DFT results

Formula  Symmetry  System  Method  Remark  Surface energy γ [J m⁻²]
TcSc$_{3}$ (21$\bar{3}$2) surface  P6$_{3}$/mmc  -  r2SCAN+rVV10  perhaps lowered by a distortion  1.37
Al$_{4}$InAgTe$_{8}$ (11$\bar{1}$) surface  C2  -  r²SCAN  -  0.39
HfOS (221) surface  P2$_{1}$3  -  r2SCAN+rVV10  -  1.23
In2AsP  P-4m2  (112) surface  r²SCAN  -  0.64